With HSE, we obtain for tellurium on the antimony site (site 1 of 2) in ordered In₀.₇₅Ga₀.₂₅Sb (C2) (1 in every 12 substituted) a N(E) within ~0.4 eV of EF of 0.356 states/eV per atom.